Q: What does optB86b-vdW give for neutral interstitial cadmium in ordered Mg₀.₂₅Cd₀.₅Zn₀.₂₅Se (space group P4̄2m) (supercell size: 32 atoms, reference: pure elements) (remark: doubtful: it includes the strain energy of another functional's geometry)?
A: The defect formation energy is 2.14 eV.